Computed values

We ran DFT (r2SCAN) on an O atom (bonded to 2 Ga and 1 Zn; 2.81 Å from the defect) at an O vacancy holding one H (charge -1; as H on metal; the missing O was bonded to 1 In, 2 Ga and 1 Zn; nearest metals Ga at 2.0 Å, Zn at 2.0 Å, Ga at 2.2 Å, In at 2.4 Å and Zn at 3.3 Å) in InGaZnO4 in the amorphous state (remark: not checked against measurements; a learned potential made the glass; it may ionize in a larger cell; metals trap two of the electrons, and in HSE06 such forms are almost never as stable as charge +1; without the cell's charged background, about 0.2 eV higher per unit of positive charge; with the core hole its sign may differ) and found that its initial-state contribution to the O 1s binding energy shift from the average over O atoms in the defect-free film is 0.40 eV and its initial-state O 1s core-level binding energy shift relative to the same atom in the defect-free structure is -0.07 eV.
When an O atom (bonded to 2 Ga and 1 Zn; 3.67 Å from the defect) at interstitial H (charge -1; as a hydroxyl; nearest metals Ga at 2.3 Å, Zn at 2.5 Å, Ga at 2.8 Å, Zn at 2.8 Å and Ga at 2.9 Å) in amorphous In-Ga-Zn oxide (In:Ga:Zn = 1:3:2) is calculated with DFT (r2SCAN) (remark: not checked against measurements; a learned potential made the glass; metals trap two of the electrons, and in HSE06 such forms are almost never as stable as charge +1; without the cell's charged background, about 0.2 eV higher per unit of positive charge; with the core hole its sign may differ), the initial-state contribution to the O 1s binding energy shift from the average over O atoms in the defect-free film is -0.20 eV and the initial-state O 1s core-level binding energy shift relative to the same atom in the defect-free structure is 0.07 eV.
When an O atom (bonded to 3 Ga; 2.66 Å from the defect) at an O vacancy (charge 0; the missing O was bonded to 3 Ga; nearest metals Ga at 1.5 Å, Ga at 1.7 Å, Ga at 2.0 Å, Ga at 2.8 Å and Ga at 3.1 Å) in amorphous Ga2O3 is calculated with DFT (r2SCAN) (remark: not checked against measurements; a learned potential made the glass; with the core hole its sign may differ), the initial-state contribution to the O 1s binding energy shift from the average over O atoms in the defect-free film is 0.29 eV and the initial-state O 1s core-level binding energy shift relative to the same atom in the defect-free structure is 0.24 eV.
We ran DFT (r2SCAN) on an O atom (bonded to 3 In; 3.11 Å from the defect) at interstitial H (charge -1; as H on metal; nearest metals In at 1.9 Å, In at 2.1 Å, In at 3.6 Å, In at 3.7 Å and In at 3.8 Å) in amorphous In-Zn oxide (In:Zn = 2:1) (remark: not checked against measurements; a learned potential made the glass; usually not the lowest form at this charge; without the cell's charged background, about 0.2 eV higher per unit of positive charge; with the core hole its sign may differ) and found that its initial-state contribution to the O 1s binding energy shift from the average over O atoms in the defect-free film is -0.52 eV and its initial-state O 1s core-level binding energy shift relative to the same atom in the defect-free structure is 0.08 eV.